First-principles data

L10 NiZn, (001)-plane biaxial strain: +3%, cell clamped out of plane / PET-MAD-S 1.6 (machine-learned potential) / strain energy per atom 18.44 meV atom⁻¹ / mean biaxial stress (tension positive) 7.947 GPa